Calculated properties

Calculations on the formation of Sn(CH₂)(CH₃)₃ and H₂ from Sn(CH₃)₄ and a free H atom via gas-phase abstraction with PBE0-D3(BJ)//ωB97X-D3(BJ) yield a ΔH_rxn at 298 K of 1.2 kJ/mol. Calculations on the gas-phase ligand exchange Mo((CH3)3CN)2(N(CH3)2)2 + SiH(CH3)3 → MoH((CH3)3CN)2(N(CH3)2) + Si(CH3)3(N(CH3)2) with ωB97M-V//ωB97X-D3(BJ) (remark: not checked against measurements) yield a ΔH_rxn at 298 K of -9.9 kJ/mol, a Gibbs free energy of the products relative to the reactants at 100 °C and 1 bar of -13.4 kJ/mol, a Gibbs free energy of the products relative to the reactants at 200 °C and 1 bar of -14.9 kJ/mol, a Gibbs free energy of the products relative to the reactants at 300 °C and 1 bar of -16.5 kJ/mol and a Gibbs free energy of the products relative to the reactants at 400 °C and 1 bar of -18.2 kJ/mol. Calculations on the vapor-phase ligand metathesis of RhHF₅ with AlH₃ giving RhH₂F₄ and AlH₂F with CCSD(T)//ωB97X-D3(BJ) (remark: not checked against measurements; a large T1 diagnostic; a species has a lower, rearranged form; a species is a high-lying quartet, not what would really form) yield a ΔH_rxn at 298 K of -291.9 kJ/mol. With PW6B95-D3(BJ)//ωB97X-D3(BJ), we obtain for the silylation channel of the gas-phase YCl₃ + Si₂Cl₆ reaction leading to Y(SiCl₃)Cl₂ + SiCl₄ (remark: not checked against measurements; a species has a lower isomer; an atom bridges the metal and another atom in the product) a ΔH_rxn at 298 K of 54.4 kJ/mol.